At the r2SCAN level, CuAlSe$_2$ in P4$_2$/m shows an E$_{form}$ of -0.6 eV atom⁻¹.
At the PBEsol level, Ta$_3$WMn$_2$ in P4/mmm shows an elastic stiffness coefficient c$_{33}$ of 448.2 GPa, an elastic stiffness coefficient c$_{44}$ of 80.23 GPa, a ν (Hill average) of 0.333, an aggregate compressional wave velocity V$_P$ of 4.978 km/s, a polycrystalline transverse sound velocity of 2.493 km/s and a Θ$_D$ (elastic) of 338.7 K.
According to vdW-DF, As$_\text{S}$ in ordered ZnS$_{0.25}$Se$_{0.75}$ in P$\bar{4}$3m (substituted fraction x = 1/4) (remark: doubtful: it includes the strain energy of another functional's geometry) has a ΔE$_{sub}$ of 2.6 eV.
According to GAM, Cs$_\text{i}^{0}$ in CsMnVCl$_6$ in P312 (27 atoms per supercell) has a density of states within about 0.4 eV of the Fermi energy of 0.432 states/eV per atom, a degree of spin polarisation around E$_F$ of 100 %, a net magnetic moment of the simulation cell (spin only) of 22 μ_B and a largest atomic spin magnetic moment of 4.564 μ_B.
According to PBEsol, the (001) Au$_6$Ag$_5$Cu surface in Immm (6.1 Å slab) (remark: doubtful) has a density of states within about 0.2 eV of the Fermi energy of 0.356 states/eV per atom.
At the r2SCAN level, the (11$\bar{2}$0) La$_2$NiCuGe$_2$ surface in P$\bar{6}$m2 (8.3 Å slab) shows an avg. NN distance r$_{NN}$ of 2.569 Å, a film thickness (nucleus to nucleus) of 6.462 Å and a shortest nearest-neighbor distance of 2.345 Å.
According to PBEsol, the (110) Y$_5$PtZn$_4$ surface in P4/mmm (5.0 Å slab) has a surface energy of 1.2 J/m2.
According to HSEsol, the (100) KScRu$_2$O$_6$ surface in Imm2 (11.3 Å slab) has a largest atomic spin magnetic moment of 1.218 μ_B.